Calculated properties

Q: What does r2SCAN meta-GGA give for Mg6SnSiNF (F-43m) (ε_[111] = -0.8%, uniaxial)?
A: The volume is 16.3 Å³ per atom.

Q: What does SOGGA11 give for In3GaP3Sb (Amm2)?
A: The volume is 26.9 Å³ per atom.